First-principles data

Within r2SCAN, V2RhPt (P4/mmm) is found to have an unscreened Drude plasma energy of 5.64 eV, a lowest principal unscreened plasma frequency of 5.14 eV, a lowest plasmon excitation energy of 12.06 eV, a localised surface plasmon Q factor (−ε1/ε2) for 633 nm light of 0.02, a solar absorptance of an opaque sample of 36 % and a visible transmittance T_vis at a film thickness of 10 nm of 10 %.
Tl3U2NpS6 (C2/m) was studied in HSE06, where its computed smallest valence-to-conduction band separation at the same k-point equals 0.81 eV.